formula & symmetry & theory & remark & electron effective mass [electron masses] \\
\hline
monoclinic Na2ZnSnSeS3 & Cm & AM05+U & - & 0.25 \\
monoclinic TiSnPtSe6 & Cm & HSE06+D3(BJ) & doubtful & 0.47 \\
PbRuTeO6 & P312 & HISS & - & 1.70 \\
rhombohedral LuH2Br & R-3m & optB88-vdW & - & 0.62 \\
trigonal HfSn2S2Se4 & P3m1 & r2SCAN+rVV10 & - & 0.43 \\
NaGeP & R3m & MS1 & - & 0.29 \\
cubic Sr2LaFeO6 & Fm-3m & DFT (r2SCAN) & not the ground state & 1.13 \\
trigonal Hf2CN4 & P-3m1 & HLE17 & - & 0.89 \\